Calculated properties

Formula; Case; Theory; Remark; Total adsorption energy of the two co-adsorbed reactants (negative for exothermic adsorption) [eV]; ΔE (separated reactants → separated products) [eV]; Energy of the adsorbed products relative to the separated reactants [eV]
α-cristobalite SiO2(101) surface with 4.9 NH2 groups per nm²; "etch step (*O)2SiF2 + HF(g) + H2O(g) → (*O)SiF3 + *OH + H2O(g) (HF breaking the Si-O back bond, with H2O as the proton's relay; once the site has reacted with 1 HF), 1.63 nm² cell"; HSE06-D3(BJ)//r2SCAN+rVV10 with a ωB97M-V cluster correction; "not checked against measurements; the surface is metastable, as it has a lower form"; -1.20; -0.19; -0.79